According to DFT-LDA, HfZnO₃ (#148) has an electron band mass of 0.40 m_e.

According to DFT-LDA, ordered Cd₀.₅Hg₀.₂₅Zn₀.₂₅Te (#156) (under +4.5% shear between [0001] and [11-20]) has a strain energy of 2.752 meV per atom and a tangential stress of 0.609 GPa.

According to PET-MAD-S 1.6 (machine-learned potential), ordered ZnSn₀.₅Si₀.₅Sb₀.₅P₁.₅ (#1) has a transverse wave speed cT in a polycrystalline solid of 2.961 km s⁻¹ and a Debye temperature derived from elastic moduli of 346.1 K.

At the SevenNet-0 (machine-learned potential) level, SnAg₇ (#225) ((111) biaxial strain, ε = +1%) shows a mean atomic volume of 19.0 Å³ per atom.

At the DFT-LDA level, 1T-HfSe2 (P-3m1) (+0.8% uniaxial strain along [1-100]) shows a computed band gap Eg of 0.00 eV. As measured, HfSe2 (P-3m1) has a band gap of 1.13 eV (n-type).

According to r²SCAN, AlOsMn (#129) has a frequency of the lowest Γ-point optical mode (negative values denote imaginary frequencies) of 129.5 cm-1.

At the GGA-PBEsol level, HfGe2 (Cmcm) (-1.5% biaxial strain in the (001) plane) (remark: without LO-TO splitting) shows a highest phonon wavenumber at q = 0 (without LO–TO splitting) of 243 cm-1.

According to vdW-DF-C09, chalcopyrite SnZnSb₂ ([110] axis strained uniaxially by -3%) has a frequency of the lowest Γ-point optical mode (negative values denote imaginary frequencies) of 41.96 cm-1.